Calculated properties

Task: estimate the MVS result for a (1 0 0) slab of AuSn4Sb2 (space group C2/m, monoclinic) (slab thickness = 17.8 Å) (remark: doubtful).
Answer: density of states within about 0.2 eV of the Fermi level 0.409 states/eV per atom

Q: What does PET-OMAD-S (machine-learned potential) give for a neutral palladium-on-scandium antisite (11-fold site) in Sc5Pd2As (space group Fmmm, orthorhombic) (32-site supercell, all Δμ = 0 relative to the elemental phases)?
A: The defect formation energy is 0.2 eV.

Q: What does LDA give for a (1 0 0) slab of CsTlCu2Cl4 (space group I222, orthorhombic) (slab thickness = 11.1 Å)?
A: The calculated smallest direct gap is 2.620 eV.

Q: What does r2SCAN give for MgZn2WO6 (space group R3)?
A: The calculated widest gap near the Fermi level is 3.036 eV and the calculated gap between filled and empty levels is 3.036 eV.

Q: What does SevenNet-0 (machine-learned potential) give for SrNiSiN (space group P4/nmm) (remark: doubtful: it relaxed to a cell whose proportions differ from the given one's by over 8%)?
A: The lowest optical phonon at the zone centre (negative if imaginary) is 92.38 cm⁻¹.

Q: What does PET-OMat-S (machine-learned potential) give for InSnSe3 (space group P-1, triclinic)?
A: The lowest optical phonon at the zone centre (negative if imaginary) is 43.19 cm⁻¹.

Task: estimate the HSE06 result for the (0001) surface of IrRh3Cu3 (space group P63/m) (10.8 Å film).
Answer: calculated band gap 0.0 eV

Q: What does HSE06 give for AgZn2Ga (space group R3m, rhombohedral)?
A: The bulk modulus is 74 GPa.

Task: estimate the r2SCAN result for a (1 1 0) slab of Y4Ag3Zn (space group P4/mmm, tetragonal) (slab thickness = 12.6 Å).
Answer: surface energy 1.1 J/m²

Q: What does r²SCAN+SOC give for a (1 0 1) slab of La4YIn5 (space group P4/mmm, tetragonal) (slab thickness = 11.2 Å)?
A: The density of states within about 0.2 eV of the Fermi level is 0.910 states/eV per atom.

Q: What does r²SCAN+SOC give for P substituting for Si (site 4 of 4) in WSi4C5 (space group R3m) (1 in 16) (remark: doubtful: it includes the strain energy of another functional's geometry)?
A: The substitution energy is 0.7 eV.

Q: What does r²SCAN+D3(BJ) give for molybdenum-site scandium (site 3 of 4) in WMo4S8Se2 (space group Cm, monoclinic) (1-in-12 replacement)?
A: The lattice constant a is 5.583 Å, the lattice constant b is 3.223 Å, the lattice constant c is 30.94 Å, the mean distance from the doped site to its 6 nearest neighbours is 2.550 Å and the change in volume per atom is 0.908 %.